Calculated properties

an adatom of Ti on free-standing monolayer MoS2 (2H) under 4% biaxial tension / dielectric-dependent range-separated hybrid r2SCAN / most stable charge with Fermi level in mid gap: 0.00 e / highest stable charge: 2 e / lowest stable charge: 0.00 e
O_Se in free-standing monolayer penta-PdSe₂ / dielectric-dependent range-separated hybrid r2SCAN / most stable charge with Fermi level in mid gap: 0.00 e / highest stable charge: 0.00 e / lowest stable charge: -1 e